Simulation summary

With HSE06, we obtain for the point defect Re(Si) in alpha-quartz SiO2 [P3_221] (charge 0, spin 1/2, about C2 symmetry, nucleus: O with 2 Si at 1.61 to 1.62 Å, 3.47 Å from the atom with the most spin, mean of 2 alike) a principal ¹⁷O hyperfine value (smallest in size) of -0.19 MHz, a principal ¹⁷O hyperfine value (middle in size) of -0.27 MHz, a principal ¹⁷O hyperfine value (largest in size) of -1.11 MHz and a core-polarization part of the isotropic ¹⁷O hyperfine coupling of 0.09 MHz.
Calculations on ML WS2 atop polar ML α-In2Se3 (√7×√7 on 2×2 cells, rotated by 19°, the polar layer strained to fit, the polar layer's dipole towards WS2, which lies on its fourfold side) with rev-vdW-DF2 with spin-orbit coupling (remark: not checked against measurements) yield a valence band maximum relative to the vacuum above (at 0.82 of the way from Γ to M in the supercell's folded zone) of -5.512 eV, a share of the valence band maximum on layer 1 from the bottom of 100 %, a share of the valence band maximum on layer 2 from the bottom of 0.00 %, a conduction band minimum relative to the vacuum above (at Γ in the supercell's folded zone) of -4.761 eV, a share of the conduction band minimum on layer 1 from the bottom of 88 % and a share of the conduction band minimum on layer 2 from the bottom of 12 %.
With HSE06 on r2SCAN+rVV10 geometries, we obtain for B/Gd co-substituted AlN in the layered hexagonal phase, kept flat, with cation-site fractions of 12.5% and 12.5%, respectively (cell and ions relaxed to zero stress, single Al36B6Gd6N48 SQS cell) (remark: not checked against measurements; 4f levels left out) a highest filled level relative to the wurtzite phase's (aligned at the anions) of 0.47 eV and a lowest empty level relative to the wurtzite phase's (aligned at the anions) of -0.08 eV.
Calculations on a Cl atom (in ClH2Si; bonded to Si) of reacted SiH2Cl2 (split into ClH2Si (on O) and Cl (on Al)) on bare a-Al2O3 (adsorption density 0.90 nm⁻²) with PBEsol ΔSCF on r2SCAN+rVV10 geometries (remark: not checked against measurements; one small patch, and a learned potential made the glass; other products may be lower) yield a core-level Cl 2p3/2 binding-energy shift (relative to Cl bonded to Si in gaseous SiH2Cl2) of -0.54 eV.
With B3LYP-D4/C-PCM, we obtain for the second intermediate formed when F⁻ cleaves the Si-Si bond of SiH2(SiH3)-SiH3 (cluster model of silicon) in water (2 further explicit waters, etchant at 1 mol/L, associative path; at this point: with the bond broken and a new group on the center) a Si-Si distance (bond to the leaving group) of 4.190 Å, a Si-F distance (new bond) of 1.673 Å and an angle between the new bond and the bond to the leaving group of 97 degrees.
Calculations on the band of the bend of OH bonded to two Zn (mixed with the bend of OH bonded to Ga; the higher in wavenumber of 2 such; one mode per cell) at the reacting site before the step O-H* + O-SiH2(NHtBu)* → (O)2SiH2* + tBuNH2 (earlier: SiH2(NHtBu)2 binds at O-H and loses NHtBu as tBuNH2) on a-InGaZnO4 surface at a coverage of 6.9 OH/nm² (supercell cross-section 1.2 nm²) with r2SCAN+rVV10 (remark: not checked against measurements; one small patch, and a learned potential made the glass) yield an infrared intensity (per cell, field normal to the surface) of 1.1 km/mol.
With optB88-vdW on rev-vdW-DF2 geometries, we obtain for an ordered monolayer of the phosphonic acid C7H9O3P (R-PO(OH)2 → RPO3H* + ½ H2, R = benzyl) on clean aluminum (111) surface (areal density 4.84 nm⁻², 2-molecule supercell) (remark: not checked against measurements; a thicker slab binds a little more weakly) a reaction energy per molecule (from the uncoated surface and the gas, negative if favourable) of -2.97 eV.
Calculations on the loss of one H atom from adsorbed N2H4 to the Ru(0001) surface, leaving NH2NH* and H*, at an oxygen precoverage of 5.9 atoms per nm² (cell cross-section 1.02 nm^2) with harmonic transition-state theory on r2SCAN+rVV10//rev-vdW-DF2 (remark: the same calculation in rev-vdW-DF2 missed its lab check on clean surfaces' barriers) yield a log10 of the forward rate constant in s⁻¹ (200 °C) of 3.4, a log10 of the forward rate constant in s⁻¹ (300 °C) of 5.1, a log10 of the forward rate constant in s⁻¹ (400 °C) of 6.4 and a log10 of the backward rate constant in s⁻¹ (300 °C, per site at unit coverages) of 1.3.
With RPBE on r2SCAN+rVV10 geometries, we obtain for (001)-oriented monoclinic P21/c ZrO2 between two N-ended TiN(111) electrodes, short-circuited (8 cation planes thick, clamped to the polar phase's lattice, twofold axis a along the polar phase's long axis, rock-salt TiN strained to fit the film, abrupt single-domain model) (remark: not checked against measurements; the film didn't stay uniform, so its phase and any polarization are only the starting ones; an electrode reconstructed; an electrode reconstructed in the reference capacitor) an energy relative to the same capacitor with a polar film of -91 meV per formula unit.
Calculations on an O atom (bonded to 1 Ga and 3 Zn at 1.93 to 2.06 Å) in gallium zinc oxide (amorphous, 1 Ga per 2 Zn) (non-defective cell, melt-quench realization 4) with HSE06 on r2SCAN geometries (remark: such values missed their lab check; a learned potential made the glass) yield a quadrupole coupling C_Q of ¹⁷O of -2.01 MHz.
With r²SCAN, we obtain for the point defect Pd(Ti) in tetragonal TiBaO3 [P4mm] (remark: the perfect host is probably unstable at 0 K; the spin is unsure) a unpaired electrons (charge 0) of 0.0, a unpaired electrons (charge -1) of 1, a unpaired electrons (charge -2) of 2, a local moment on the Pd atom (charge -1, in its PAW sphere) of 0.62 μB and a local moment on the Pd atom (charge -2, in its PAW sphere) of 1.32 μB.
With RPBE//rev-vdW-DF2, we obtain for the reaction CHC(O)O* + O* → CC(O)O* + OH* on Ir(100) (remark: not checked against measurements) a reaction energy (each species adsorbed separately) of 0.06 eV.